pyrite-type PtBi2 | PET-MAD-S 1.6 (machine-learned potential) | energy relative to the P31m structure: -55.79 meV/atom